{"compound": "Pd migration along the Σ5 (210)[001] symmetric tilt grain boundary in fcc Rh", "method": "DFT-PBEsol", "remark": "the same calculation in r2SCAN missed its lab check", "relative energy of substitutional Pd, referenced to the most stable Pd state there [eV]": 0.00, "excess energy of the Pd_Rh–V_Rh defect complex over the most favorable Pd state there [eV]": 1.27, "energy difference between the Pd interstitial or interstitialcy and the most stable state of Pd there [eV]": 1.22}